- Mn$_{2}$Pd (Cmmm): r²SCAN stabilisation energy of non-collinear magnetic order with respect to the lowest-energy collinear order 0.0 meV per magnetic atom, stabilisation energy of non-collinear magnetic order at fixed crystal structure 0.0 meV per magnetic atom, stabilisation energy of non-coplanar magnetic order with respect to the lowest-energy planar or collinear order 0.0 meV per magnetic atom, stabilization energy of the most stable spin configuration found, collinear or not, relative to the trial's own configuration 0.0 meV per magnetic atom, net magnetic moment per magnetic atom with unconstrained spin directions 0.00 Bohr magnetons, magnetisation μ₀M with spins free to rotate 0.00 T
- Nb2V4O9 (P31): r²SCAN stabilisation energy of non-collinear magnetic order with respect to the lowest-energy collinear order 7.5 meV per magnetic atom, stabilisation energy of non-collinear magnetic order at fixed crystal structure 3.6 meV per magnetic atom, stabilisation energy of non-coplanar magnetic order with respect to the lowest-energy planar or collinear order 0.0 meV per magnetic atom, stabilization energy of the most stable spin configuration found, collinear or not, relative to the trial's own configuration 7.5 meV per magnetic atom, angle between the nearest non-collinear spins 169 degrees, net magnetic moment per magnetic atom with unconstrained spin directions 0.00 Bohr magnetons
- ErMn$_{2}$Ge$_{2}$ (I4/mmm, #139): r²SCAN stabilisation energy of non-collinear magnetic order with respect to the lowest-energy collinear order 95.2 meV per magnetic atom, stabilisation energy of non-collinear magnetic order at fixed crystal structure 94.2 meV per magnetic atom, stabilisation energy of non-coplanar magnetic order with respect to the lowest-energy planar or collinear order 0.0 meV per magnetic atom, stabilization energy of the most stable spin configuration found, collinear or not, relative to the trial's own configuration 95.2 meV per magnetic atom, angle between the nearest non-collinear spins 91 degrees, stabilization energy of the lowest collinear or noncollinear state relative to the ferromagnet 145 meV per magnetic atom
- Fe$_{3}$LaO$_{6}$ (Iba2): r²SCAN stabilisation energy of non-collinear magnetic order with respect to the lowest-energy collinear order 4.6 meV per magnetic atom, stabilisation energy of non-collinear magnetic order at fixed crystal structure 4.6 meV per magnetic atom, stabilisation energy of non-coplanar magnetic order with respect to the lowest-energy planar or collinear order 0.4 meV per magnetic atom, stabilization energy of the most stable spin configuration found, collinear or not, relative to the trial's own configuration 4.6 meV per magnetic atom, angle between the nearest non-collinear spins 165 degrees, net magnetic moment per magnetic atom with unconstrained spin directions 0.18 Bohr magnetons
- Mn$_{4}$C (Pm$\bar{3}$m, #221): r²SCAN stabilisation energy of non-collinear magnetic order with respect to the lowest-energy collinear order 56.0 meV per magnetic atom, stabilisation energy of non-collinear magnetic order at fixed crystal structure 49.5 meV per magnetic atom, stabilisation energy of non-coplanar magnetic order with respect to the lowest-energy planar or collinear order 0.0 meV per magnetic atom, stabilization energy of the most stable spin configuration found, collinear or not, relative to the trial's own configuration 56.0 meV per magnetic atom, angle between the nearest non-collinear spins 148 degrees, net magnetic moment per magnetic atom with unconstrained spin directions 0.77 Bohr magnetons
- Fe$_{3}$O$_{15}$Rh$_{7}$ (P6$_{3}$/mcm): r2SCAN+U stabilisation energy of non-collinear magnetic order with respect to the lowest-energy collinear order 19.9 meV per magnetic atom, stabilisation energy of non-collinear magnetic order at fixed crystal structure 17.2 meV per magnetic atom, stabilisation energy of non-coplanar magnetic order with respect to the lowest-energy planar or collinear order 0.0 meV per magnetic atom, stabilization energy of the most stable spin configuration found, collinear or not, relative to the trial's own configuration 19.9 meV per magnetic atom, angle between the nearest non-collinear spins 122 degrees, net magnetic moment per magnetic atom with unconstrained spin directions 0.00 Bohr magnetons
- Mn$_{3}$N$_{4}$Re (P$\bar{4}$3m): r²SCAN stabilisation energy of non-collinear magnetic order with respect to the lowest-energy collinear order 18.6 meV per magnetic atom, stabilisation energy of non-collinear magnetic order at fixed crystal structure 23.9 meV per magnetic atom, stabilisation energy of non-coplanar magnetic order with respect to the lowest-energy planar or collinear order 0.0 meV per magnetic atom, stabilization energy of the most stable spin configuration found, collinear or not, relative to the trial's own configuration 18.6 meV per magnetic atom, angle between the nearest non-collinear spins 120 degrees, net magnetic moment per magnetic atom with unconstrained spin directions 0.00 Bohr magnetons
- BeCu$_{2}$O$_{3}$ (I$\bar{4}$m2): r2SCAN+U stabilisation energy of non-collinear magnetic order with respect to the lowest-energy collinear order 1.0 meV per magnetic atom, stabilisation energy of non-collinear magnetic order at fixed crystal structure 1.5 meV per magnetic atom, stabilisation energy of non-coplanar magnetic order with respect to the lowest-energy planar or collinear order 0.0 meV per magnetic atom, stabilization energy of the most stable spin configuration found, collinear or not, relative to the trial's own configuration 1.9 meV per magnetic atom, angle between the nearest non-collinear spins 60 degrees, net magnetic moment per magnetic atom with unconstrained spin directions 0.00 Bohr magnetons
- Fe$_{6}$In$_{4}$MnO$_{18}$Ti (P2$_{1}$2$_{1}$2): r2SCAN+U stabilisation energy of non-collinear magnetic order with respect to the lowest-energy collinear order 9.0 meV per magnetic atom, stabilisation energy of non-collinear magnetic order at fixed crystal structure 7.0 meV per magnetic atom, stabilisation energy of non-coplanar magnetic order with respect to the lowest-energy planar or collinear order 0.0 meV per magnetic atom, stabilization energy of the most stable spin configuration found, collinear or not, relative to the trial's own configuration 9.0 meV per magnetic atom, angle between the nearest non-collinear spins 102 degrees, net magnetic moment per magnetic atom with unconstrained spin directions 0.39 Bohr magnetons
- Al$_{2}$Cu$_{2}$MnNi (P4/mmm): r²SCAN stabilisation energy of non-collinear magnetic order with respect to the lowest-energy collinear order 5.8 meV per magnetic atom, stabilisation energy of non-collinear magnetic order at fixed crystal structure 5.0 meV per magnetic atom, stabilisation energy of non-coplanar magnetic order with respect to the lowest-energy planar or collinear order 0.0 meV per magnetic atom, stabilization energy of the most stable spin configuration found, collinear or not, relative to the trial's own configuration 6.8 meV per magnetic atom, angle between the nearest non-collinear spins 80 degrees, stabilization energy of the lowest collinear or noncollinear state relative to the ferromagnet 22 meV per magnetic atom
- MnFeSc2O6 (P31m): r²SCAN stabilisation energy of non-collinear magnetic order with respect to the lowest-energy collinear order 10.4 meV per magnetic atom, stabilisation energy of non-collinear magnetic order at fixed crystal structure 16.0 meV per magnetic atom, stabilisation energy of non-coplanar magnetic order with respect to the lowest-energy planar or collinear order 0.0 meV per magnetic atom, stabilization energy of the most stable spin configuration found, collinear or not, relative to the trial's own configuration 11.8 meV per magnetic atom, angle between the nearest non-collinear spins 120 degrees, net magnetic moment per magnetic atom with unconstrained spin directions 0.00 Bohr magnetons
- Fe3ScO6 (Ia-3): r2SCAN+U stabilisation energy of non-collinear magnetic order with respect to the lowest-energy collinear order 9.9 meV per magnetic atom, stabilisation energy of non-collinear magnetic order at fixed crystal structure 12.2 meV per magnetic atom, stabilisation energy of non-coplanar magnetic order with respect to the lowest-energy planar or collinear order 2.8 meV per magnetic atom, stabilization energy of the most stable spin configuration found, collinear or not, relative to the trial's own configuration 10.8 meV per magnetic atom, angle between the nearest non-collinear spins 120 degrees, net magnetic moment per magnetic atom with unconstrained spin directions 0.00 Bohr magnetons
- Mn$_{23}$Ti$_{6}$ (Fm$\bar{3}$m): r²SCAN stabilisation energy of non-collinear magnetic order with respect to the lowest-energy collinear order 0.0 meV per magnetic atom, stabilisation energy of non-collinear magnetic order at fixed crystal structure 0.0 meV per magnetic atom, stabilisation energy of non-coplanar magnetic order with respect to the lowest-energy planar or collinear order 0.0 meV per magnetic atom, stabilization energy of the most stable spin configuration found, collinear or not, relative to the trial's own configuration 0.0 meV per magnetic atom, net magnetic moment per magnetic atom with unconstrained spin directions 1.16 Bohr magnetons, magnetisation μ₀M with spins free to rotate 0.75 T
- Fe$_{2}$Mg$_{2}$Se$_{5}$ (P$\bar{3}$m1): r2SCAN+rVV10 stabilisation energy of non-collinear magnetic order with respect to the lowest-energy collinear order 24.5 meV per magnetic atom, stabilisation energy of non-collinear magnetic order at fixed crystal structure 32.4 meV per magnetic atom, stabilisation energy of non-coplanar magnetic order with respect to the lowest-energy planar or collinear order 0.0 meV per magnetic atom, stabilization energy of the most stable spin configuration found, collinear or not, relative to the trial's own configuration 24.5 meV per magnetic atom, angle between the nearest non-collinear spins 120 degrees, net magnetic moment per magnetic atom with unconstrained spin directions 0.00 Bohr magnetons
- CrFe$_{3}$O$_{6}$ (Ia$\bar{3}$): r2SCAN+U stabilisation energy of non-collinear magnetic order with respect to the lowest-energy collinear order 4.9 meV per magnetic atom, stabilisation energy of non-collinear magnetic order at fixed crystal structure 6.8 meV per magnetic atom, stabilisation energy of non-coplanar magnetic order with respect to the lowest-energy planar or collinear order 1.5 meV per magnetic atom, stabilization energy of the most stable spin configuration found, collinear or not, relative to the trial's own configuration 4.9 meV per magnetic atom, angle between the nearest non-collinear spins 144 degrees, net magnetic moment per magnetic atom with unconstrained spin directions 0.00 Bohr magnetons
- Ca$_{2}$Cu$_{3}$Mn$_{3}$O$_{24}$Tc$_{6}$Ti$_{2}$ (R$\bar{3}$): r2SCAN+U stabilisation energy of non-collinear magnetic order with respect to the lowest-energy collinear order 8.1 meV per magnetic atom, stabilisation energy of non-collinear magnetic order at fixed crystal structure 12.2 meV per magnetic atom, stabilisation energy of non-coplanar magnetic order with respect to the lowest-energy planar or collinear order 0.0 meV per magnetic atom, stabilization energy of the most stable spin configuration found, collinear or not, relative to the trial's own configuration 12.0 meV per magnetic atom, angle between the nearest non-collinear spins 120 degrees, net magnetic moment per magnetic atom with unconstrained spin directions 0.75 Bohr magnetons